{"formula": "Mg2CdZn4O7", "sg": "R3m", "xc": "MACE-MPA-0 (machine-learned potential)", "bulk modulus [GPa]": 115}
{"formula": "ZrV2S", "sg": "Cmcm", "xc": "DFT-HSE06", "bulk modulus [GPa]": 186}
{"formula": "quaternary Heusler CrFeCoGe", "sg": "F-43m", "xc": "DFT (LDA)", "bulk modulus [GPa]": 263}
{"formula": "La2FeNiO6", "sg": "R-3", "xc": "PET-OMat-S (machine-learned potential)", "bulk modulus [GPa]": 147}
{"formula": "GdAu2Pb", "sg": "Fm-3m", "xc": "DFT-HSE06", "bulk modulus [GPa]": 85}
{"formula": "Ti3In", "sg": "P4/mmm", "xc": "DFT-HSE06", "remark": "doubtful: the cell is unstable against strain in DFT", "bulk modulus [GPa]": 119}
{"formula": "CrCo3S4", "sg": "P-43m", "xc": "PET-OMat-S (machine-learned potential)", "bulk modulus [GPa]": 54}
{"formula": "KRb5Au2Br4", "sg": "C2/m", "xc": "DFT-r2SCAN", "bulk modulus [GPa]": 13}
{"formula": "Sn3SeTe2", "sg": "P-3m1", "xc": "PET-OMAD-S (machine-learned potential)", "bulk modulus [GPa]": 46}
{"formula": "Pt2Ga2Sn", "sg": "P-3m1", "xc": "HSE12", "bulk modulus [GPa]": 141}
{"formula": "ScPt2Zn2", "sg": "P4/mmm", "case": "lattice fixed to that of LaPt2Zn2", "xc": "DFT-r2SCAN", "bulk modulus [GPa]": 74}
{"formula": "La2SnO2", "sg": "I4/mmm", "xc": "DFT-HSE06", "bulk modulus [GPa]": 58}
{"formula": "InScZnO4", "sg": "R3m", "xc": "DFT-PBEsol", "bulk modulus [GPa]": 156}
{"formula": "Nb5Ir", "sg": "C2/m", "xc": "DFT-r2SCAN", "bulk modulus [GPa]": 210}
{"formula": "CuAg2Sn4", "sg": "C2/m", "xc": "DFT-r2SCAN", "bulk modulus [GPa]": 68}
{"formula": "Ti3Ir2NiGa2Al", "sg": "Amm2", "xc": "SevenNet-0 (machine-learned potential)", "bulk modulus [GPa]": 141}
{"formula": "Zr4CoNi", "sg": "I422", "xc": "DFT-PBEsol", "bulk modulus [GPa]": 131}
{"formula": "UTi2", "sg": "Fd-3m", "xc": "DFT-PBEsol", "bulk modulus [GPa]": 111}
{"formula": "LaTlSeTe", "sg": "R3m", "xc": "BLYP", "bulk modulus [GPa]": 23}
{"formula": "SrAgTeCl", "sg": "P4/nmm", "xc": "DFT-PBEsol", "bulk modulus [GPa]": 41}
{"formula": "ordered MoS0.5Se0.5Te", "sg": "P3m1", "xc": "r2SCAN+D3(BJ)", "bulk modulus [GPa]": 48}
{"formula": "IrPt4Al5", "sg": "P4/mmm", "xc": "DFT-r2SCAN", "bulk modulus [GPa]": 212}
{"formula": "SrZn7O8", "sg": "P3m1", "xc": "MACE-MPA-0+D3(BJ) (machine-learned potential)", "bulk modulus [GPa]": 119}
{"formula": "CaZn", "sg": "Pm-3m", "xc": "DFT-r2SCAN", "bulk modulus [GPa]": 37}